HSE gives the CuNiPdLa2(010) surface (P21/m) (8.3-Å-thick slab) a work function of 2.81 eV.
HSE predicts that the NiRh3(110) surface (Pmmm) (8.6-Å-thick slab) has a work function of 5.04 eV.
LDA gives the SnLaO(100) surface (P4/nmm) (4.0-Å-thick slab) (remark: doubtful) a work function of 3.54 eV.
BEEF-vdW predicts that the (10-11) surface of Pt2NiIn4 (R-3m) (3.6 Å film) has a work function of 4.24 eV.
r2SCAN+SOC predicts that the AuPd4Sc5(110) surface (P4/mmm) (9.2-Å-thick slab) has a work function of 3.55 eV.
r²SCAN predicts that the PtRhW(100) surface (I4mm) (5.5-Å-thick slab) has a work function of 4.61 eV.
TM predicts that the (001) surface of MoAl (Fd-3m) (4.6 Å film) has a work function of 4.04 eV.
WC predicts that a slab model of the (001) surface of Co7Nb2 (~12 Å thick, outermost Co replaced by Ru) has a work function of 4.82 eV.
HISS predicts that a slab model of the (110) surface of AgIr2Mg3 (approximately 11 Å thick, indexed in the ordered unit cell, with Pd on the outermost Ag sites) has a work function of 4.27 eV.
HSEsol gives the Ni3PdSc4(10-10) surface (R-3m) (3.9-Å-thick slab) a work function of 2.87 eV.
HISS+SOC gives the (11-20) surface of LaIrAl2 (R3m) (8.7 Å film) a work function of 3.81 eV.
GGA-PBEsol gives P substituting for Se (3-fold site) in a sheet of PtTa2S2Se4 (12.5% P) (remark: doubtful) a work function of 5.36 eV.
LDA predicts that the (101) surface of Rb2TcCl2Br4 (I4/mmm) (11.7 Å film) has a work function of 5.08 eV.
GGA-PBEsol gives the Au5PdCa6(010) surface (Cmmm) (22.6-Å-thick slab) a work function of 2.92 eV.
HSE predicts that the (11-20) surface of LuScO2 (R-3m) (8.6 Å film) (remark: doubtful) has a work function of 2.45 eV.
optPBE-vdW predicts that the CoMnTiGe(110) surface (F-43m) (8.1-Å-thick slab) has a work function of 4.51 eV.